Calculated properties

formula, symmetry, expt., method, result
AsO2 (arsenic dioxide), Pnma, -, r2SCAN+rVV10, theoretical density 4.43 g/cm^3; decomposition energy (negative if stable) -3 meV per atom; cohesive energy of the solid 4.17 eV/atom
carobbiite (potassium fluoride), -, "density 2.48 g/cm³ (NaCl type, 293 K), cohesive energy 175.8 kcal/mol", r2SCAN, theoretical density 2.57 g/cm^3; decomposition energy (negative if stable) -549 meV per atom; cohesive energy of the solid 3.79 eV/atom
SrSbF, P21/m, -, vdW-DF-cx, theoretical density 5.06 g/cm^3; decomposition energy (negative if stable) 76 meV per atom; D(EF) 0.19 per eV per atom
Pt6AsS11, P2/m, -, r2SCAN, theoretical density 7.73 g/cm^3; decomposition energy (negative if stable) 29 meV per atom; cohesive energy of the solid 4.29 eV/atom; D(EF) 0.03 per eV per atom
CH, Pnma, -, r2SCAN+rVV10, theoretical density 1.27 g/cm^3; cohesive energy of the solid 5.00 eV/atom; D(EF) 0.049 per eV per atom
LiAlSi7As2, P3m1, -, r2SCAN, theoretical density 2.75 g/cm^3; decomposition energy (negative if stable) 51 meV per atom; cohesive energy of the solid 4.15 eV/atom
V2WRe, P4/mmm, -, r2SCAN, theoretical density 13.90 g/cm^3; decomposition energy (negative if stable) 15 meV per atom; cohesive energy of the solid 6.51 eV/atom; D(EF) 0.42 per eV per atom
Ag2NiTeO5, C2/m, -, r2SCAN+U, theoretical density 6.41 g/cm^3; decomposition energy (negative if stable) 19 meV per atom
AgUS3, R-3, -, r2SCAN, theoretical density 6.17 g/cm^3; decomposition energy (negative if stable) 26 meV per atom; cohesive energy of the solid 4.57 eV/atom
CaCu3O4, Pm-3n, -, r2SCAN+U, theoretical density 5.71 g/cm^3
Cs6PdH2, P-3m1, -, r2SCAN+rVV10, theoretical density 2.54 g/cm^3; decomposition energy (negative if stable) 29 meV per atom; cohesive energy of the solid 1.68 eV/atom; D(EF) 0.62 per eV per atom
Al2Si7C7N2, Cmc21, -, r2SCAN, theoretical density 3.23 g/cm^3; decomposition energy (negative if stable) 18 meV per atom; cohesive energy of the solid 6.28 eV/atom
Nb8V2Tc4O7, P4/mmm, -, r2SCAN, theoretical density 8.15 g/cm^3; decomposition energy (negative if stable) 135 meV per atom; cohesive energy of the solid 6.54 eV/atom; D(EF) 0.49 per eV per atom
Ag2SiO3 (silver metasilicate), P21/c, "Ag2SiO3 (orthorhombic, P212121): density 6070 kg/m³", r2SCAN, theoretical density 5.96 g/cm^3; decomposition energy (negative if stable) 24 meV per atom; cohesive energy of the solid 4.72 eV/atom
half-Heusler TiPtGe, -, -, r2SCAN, theoretical density 9.97 g/cm^3; decomposition energy (negative if stable) -234 meV per atom; cohesive energy of the solid 5.71 eV/atom
chalcopyrite Ga0.5Al0.5As, -, -, r2SCAN, theoretical density 4.48 g/cm^3; decomposition energy (negative if stable) 4 meV per atom; cohesive energy of the solid 3.58 eV/atom
ZrSnO4, P-421m, -, r2SCAN, theoretical density 6.06 g/cm^3; cohesive energy of the solid 6.13 eV/atom
Ba3Zn2Ge4, P-62m, -, r2SCAN, theoretical density 5.60 g/cm^3; decomposition energy (negative if stable) -8 meV per atom; cohesive energy of the solid 3.35 eV/atom; D(EF) 0.38 per eV per atom
IrTe2 (iridium ditelluride), P2/m, IrTe2 (P-3m1): density 10.3 g/cm³ (X-ray density), LDA, theoretical density 10.64 g/cm^3; decomposition energy (negative if stable) 13 meV per atom; D(EF) 0.40 per eV per atom
MoZn2, P63/mmc, -, PBEsol, theoretical density 9.32 g/cm^3; D(EF) 0.47 per eV per atom
TlPbBi2NiNb3O13, P1, -, r2SCAN, theoretical density 7.63 g/cm^3; decomposition energy (negative if stable) 17 meV per atom; cohesive energy of the solid 5.44 eV/atom
CsTi4Ge2Si2Te4, Cmm2, -, r2SCAN, theoretical density 5.22 g/cm^3; decomposition energy (negative if stable) 31 meV per atom; cohesive energy of the solid 4.26 eV/atom; D(EF) 0.34 per eV per atom
CsGaP2, P21/c, -, r2SCAN, theoretical density 3.95 g/cm^3; decomposition energy (negative if stable) 15 meV per atom; cohesive energy of the solid 3.14 eV/atom
RhIrAs, F-43m, -, r2SCAN, theoretical density 13.21 g/cm^3; decomposition energy (negative if stable) 114 meV per atom; cohesive energy of the solid 5.43 eV/atom; D(EF) 0.30 per eV per atom